Calculated properties

- ZnInGaO4 (R3m), Gd on Zn's site, ordered model, charge +1, no free-carrier scattering, 1e20 defects/cm³, averaged over directions: HSE06 (partly with r2SCAN force constants) + T-matrix and Boltzmann transport (remark: the same calculation in r2SCAN missed its lab check on dopants that give free carriers; the defect's scattering is probably a little low; the real, disordered material conducts heat much less well) κ_lat at room temperature with the defect modeled as a pure force-constant perturbation 20.4 W/(m K)